| Crystal | Space group | Method | Remark | Result |
|---|---|---|---|---|
| tetragonal Sc2ZnZr | P4/mmm, No. 123 | DFT (r2SCAN) | With all its spins parallel, the crystal lies 3.0 meV per spin above this order in r2SCAN, which is far less than in the model. So its spins don't follow the model, and none of these values can be relied on | antiferromagnetic ordering temperature 80 K; magnetic ordering temperature in the mean-field approximation 116 K; Weiss temperature θ_W -40 K; bandwidth of the spin-wave dispersion 153 meV; highest magnon speed 48 km/s; smallest spin wave velocity 16 km/s |
| cubic BaO4Tl2 | Fd-3m, No. 227 | DFT (r2SCAN) | - | splitting of the top two valence bands 0.00 eV |
| spinel Li2Mn3O8Zn | - | r2SCAN+U | - | hole effective density of states (Nv) at 300 K 1e+21 cm⁻³; energy separation to the next valence band of the same spin 0.00 eV; energy offset to the valence-band maximum of the other spin channel 0.46 eV |
| Y2ZnPdO6 | P21/c | DFT (r2SCAN) | - | cell volume per atom 11.5 Å³/atom |
| ScTaAl2 | Pmmm | DFT (r2SCAN) | - | heat of formation -0.34 eV atom⁻¹ |
| monoclinic BKO8P2Ra | Cc, No. 9 | DFT (r2SCAN) | - | potassium 3p occupation number per atom 6.0; occupied K 3p band center relative to the valence band maximum -10.86 eV; boron 2p occupation number per atom 1.1; occupied B 2p band center relative to the valence band maximum -6.71 eV; phosphorus 3p occupation number per atom 1.1; occupied P 3p band center relative to the valence band maximum -4.84 eV |
| rhombohedral Ag8BiTe6 | R-3, No. 148 | r2SCAN+rVV10 | - | Drude plasma frequency 1.82 eV; Fermi velocity v_F (rms) 2.65 ×10⁵ m/s; ρ·λ 41.7 ×10⁻¹⁶ Ω m²; smallest intraband plasma frequency 1.04 eV; maximum Drude plasma frequency 2.11 eV; resistivity–mean free path product along the best axis 32.2 ×10⁻¹⁶ Ω m² |
| orthorhombic ReTiW | Cmcm, No. 63 | DFT (r2SCAN) | - | closest W–Re contact distance 2.66 Å; closest Ti–Re contact distance 2.69 Å |